With r²SCAN, we obtain for orthorhombic LaRhSe3 in Pnma a shear modulus of 40 GPa and a Young's modulus of 103 GPa.